When neutral Va_N in SrN (C2/m, No. 12) (Wyckoff position 4i (0.25, 0, 0.75), N-rich limit) is calculated with DFT-r2SCAN, the defect formation energy (no ionic relaxation) is 2.22 eV and the variation of the total magnetic moment is 1 μ_B.

When Va_F in monoclinic Na3ScF6 (Wyckoff position 4e (0.15, 0.18, 0.45), at the chemical potential limit most favorable to the defect) is calculated with r2SCAN with HSE06 band edges, the midgap formation energy is -1.64 eV.

When Se_As in FeSi4As4 (P1, No. 1) (1a site (0.16, 0.02, 0.31), most favorable growth conditions for the defect) is calculated with r2SCAN with HSE06 band edges, the midgap formation energy is 0.55 eV.

We ran r2SCAN with HSE06 band edges on F on S's site in IrS2 (Pnma) (site 4c at 0.49 0.25 0.72, in the growth that favours it most) and found that its midgap formation energy is 0.53 eV.